DFT results

We ran r²SCAN on calcium fluoride (CaF2) (Fm-3m) and found that its phonon band maximum for the 120-site supercell without the non-analytical correction (NAC) is 440 cm^-1.

When diamond cubic Si (Fd-3m) is calculated with r²SCAN, the top of the phonon bands (216-site supercell) is 519 cm-1.

When rhombohedral perovskite LaAlO3 is calculated with r²SCAN, the phonon band maximum for the 160-site supercell without the non-analytical correction (NAC) is 767 cm^-1.

When θ-Al2O3 is calculated with r²SCAN, the phonon band maximum for the 190-site supercell without the non-analytical correction (NAC) is 955 cm^-1.